First-principles data

r²SCAN gives Cd(In) in hcp In (doped with 6.25% cadmium) a density of states within about 0.4 eV of the Fermi level of 0.415 states/eV per atom.